## the reaction SiC* → C* + Si* on Ir(111)
harmonic transition-state theory on rev-vdW-DF2 results
remark: this method missed its lab check on barriers
log₁₀ of the forward rate constant kf (s⁻¹) at 200 °C: 10.3
log₁₀ of the forward rate constant kf (s⁻¹) at 300 °C: 10.6
log₁₀ of the forward rate constant kf (s⁻¹) at 400 °C: 10.9
base-10 logarithm of the per-site reverse rate constant in s⁻¹ at 300 °C and unit coverages: 6.2

## the reaction N(CH3)2* + HI* → HN(CH3)2* + I* on Mo(110)
harmonic transition-state theory on rev-vdW-DF2 results
remark: this method missed its lab check on barriers; probably too high; no saddle, as the path falls straight to the products
lg(kf/s⁻¹) at 200 °C, site-normalised, unit coverages: 6.9
lg(kf/s⁻¹) at 300 °C, site-normalised, unit coverages: 8.0
lg(kf/s⁻¹) at 400 °C, site-normalised, unit coverages: 8.9
base-10 logarithm of the per-site reverse rate constant in s⁻¹ at 300 °C and unit coverages: -5.0

## O–P bond cleavage in adsorbed PO, leaving O* and P*, on NiSi(111) with mixed Ni/Si termination
harmonic transition-state theory on RPBE//rev-vdW-DF2 results
remark: no saddle, as the path falls straight to the products
log₁₀ of the forward rate constant kf (s⁻¹) at 200 °C: 8.4
log₁₀ of the forward rate constant kf (s⁻¹) at 300 °C: 9.1
log₁₀ of the forward rate constant kf (s⁻¹) at 400 °C: 9.7
base-10 logarithm of the per-site reverse rate constant in s⁻¹ at 300 °C and unit coverages: 2.9

## carbon-depositing step CC(C)CHCHCC* → CCHCHC(C)C* + C* on the (101̄5) face of ruthenium
harmonic transition-state theory on r2SCAN+rVV10//rev-vdW-DF2 results
remark: the same calculation in rev-vdW-DF2 missed its lab check on barriers
log₁₀ of the forward rate constant kf (s⁻¹) at 200 °C: -6.4
log₁₀ of the forward rate constant kf (s⁻¹) at 300 °C: -3.0
log₁₀ of the forward rate constant kf (s⁻¹) at 400 °C: -0.5
base-10 logarithm of the per-site reverse rate constant in s⁻¹ at 300 °C and unit coverages: -0.9

## dissociation of adsorbed SiClCH₃ into adsorbed CH₃ and SiCl on the Si-terminated Mo₃Si(110) surface
harmonic transition-state theory on optB88-vdW//rev-vdW-DF2 results
remark: the same calculation in rev-vdW-DF2 missed its lab check on barriers
log₁₀ of the forward rate constant kf (s⁻¹) at 200 °C: -1.0
log₁₀ of the forward rate constant kf (s⁻¹) at 300 °C: 1.4
log₁₀ of the forward rate constant kf (s⁻¹) at 400 °C: 3.1
base-10 logarithm of the per-site reverse rate constant in s⁻¹ at 300 °C and unit coverages: 2.9

## the reaction NH3* → NH2* + H* on Ru/Si-terminated CsCl-type RuSi(110)
harmonic transition-state theory on optB88-vdW//rev-vdW-DF2 results
remark: the same calculation in rev-vdW-DF2 missed its lab check on barriers
log₁₀ of the forward rate constant kf (s⁻¹) at 200 °C: -0.2
log₁₀ of the forward rate constant kf (s⁻¹) at 300 °C: 2.0
log₁₀ of the forward rate constant kf (s⁻¹) at 400 °C: 3.5
base-10 logarithm of the per-site reverse rate constant in s⁻¹ at 300 °C and unit coverages: 5.4
log10 of the reaction probability per gas-surface collision at 300 °C: -5.6

## reaction Al(C2H5)(Cp)* → Al(C2H5)* + (Cp)* on Al/Ir-terminated IrAl(110)
harmonic transition-state theory on r2SCAN+rVV10//rev-vdW-DF2 results
remark: the same calculation in rev-vdW-DF2 missed its lab check on barriers; the barrier may be too low, as DFT didn't follow the whole path
log₁₀ of the forward rate constant kf (s⁻¹) at 200 °C: -1.5
log₁₀ of the forward rate constant kf (s⁻¹) at 300 °C: 1.1
log₁₀ of the forward rate constant kf (s⁻¹) at 400 °C: 3.0
base-10 logarithm of the per-site reverse rate constant in s⁻¹ at 300 °C and unit coverages: 2.8

## reaction CH₂CHCH₂* + O* → CH₂CHCH* + OH* on the Rh(211) surface
harmonic transition-state theory on r2SCAN+rVV10//rev-vdW-DF2 results
remark: the same calculation in rev-vdW-DF2 missed its lab check on barriers; the slab's lower magnetic state isn't used
lg(kf/s⁻¹) at 200 °C, site-normalised, unit coverages: -2.9
lg(kf/s⁻¹) at 300 °C, site-normalised, unit coverages: -0.3
lg(kf/s⁻¹) at 400 °C, site-normalised, unit coverages: 1.6
base-10 logarithm of the per-site reverse rate constant in s⁻¹ at 300 °C and unit coverages: 0.3